Simulation summary

DD-r2SCAN run on monoclinic HfO2 in P21/c, vacancy of O, on the O site with 4 Hf neighbours at a mean 2.20 Å, net spin 1 μB at charge -1 and 2 μB at charge -2 (remark: the spin is unsure; the host also self-traps holes; such values missed their lab check) finished: vertical transition energy for radiative hole capture, initial charge state -2 = 5.38 eV